Computed values

crystal; system; functional; remark; log10 of the net rate per site in s⁻¹ at 150 °C, for this reaction in the absence of competing ones; log10 of the net rate per site in s⁻¹ at 250 °C, for this reaction in the absence of competing ones; log10 of the net rate per site in s⁻¹ at 350 °C, for this reaction in the absence of competing ones
amorphous HfO2 surface with an OH density of 6.7 nm⁻²; "reaction O-[C3H9Si]* + InCp → O-In* + [C3H9Si]C5H5 (InCp = (cyclopentadienyl)indium) at a full inhibitor layer of (dimethylamino)trimethylsilane (bound by SiMe3(NMe2) + H* → SiC3H9* + C2H7N; 2.5 per nm²), less one molecule per cell,, 1.19 nm² cell, gas at 10 Pa"; transition-state theory on r2SCAN+rVV10; "not checked against measurements; one patch of a glass that a learned potential made; with estimated vibrations"; -22.6; -18.2; -15.2
pristine Cu(111); "reaction Ru(PhEt)(Et-chd) → Ru(PhEt)* + Et-chd* (Ru(PhEt)(Et-chd) = (1-ethyl-1,4-cyclohexadiene)(ethylbenzene)ruthenium) at a full inhibitor layer of 3-hexyne (bound by hexyne → C6H9* + ½ H2; 2.7 per nm²), 1.48 nm² cell, gas at 10 Pa"; transition-state theory on r2SCAN+rVV10; "not checked against measurements; a surface atom is drawn up, over an unknown barrier; from a constrained structure, not a true saddle; the final products' energy is unknown; with estimated vibrations"; -38.9; -31.3; -26.2
clean (100)-oriented TiN surface; "reaction [C2H5S]* + Ru(EtCp)2 → EtCp* + [C2H5S]Ru(EtCp) (Ru(EtCp)2 = bis(ethylcyclopentadienyl)ruthenium) at a full inhibitor layer of diethyl disulfide (bound by Et2S2 → 2 C2H5S*; 2.8 per nm²), less one molecule per cell,, 1.78 nm² cell, gas at 10 Pa"; transition-state theory on optB88-vdW//r2SCAN+rVV10; "not checked against measurements; from a constrained structure, not a true saddle; the constraint may raise the top; with estimated vibrations"; -20.3; -16.4; -13.8
pristine Mo(110); "reaction InCp → C5H4In* + H* (by C-H scission; InCp = (cyclopentadienyl)indium) at a full inhibitor layer of (dimethylamino)trimethylsilane (bound by SiMe3(NMe2) → SiC5H14N* + ½ H2; 2.0 per nm²), 1.54 nm² cell, gas at 10 Pa"; transition-state theory on optB88-vdW//r2SCAN+rVV10; "not checked against measurements; a higher saddle may lie on the way; from a constrained structure, not a true saddle; the inhibitors move aside, over an unknown barrier; the top may be a constrained point on the way into the layer; with estimated vibrations"; -1.6; -1.3; -1.1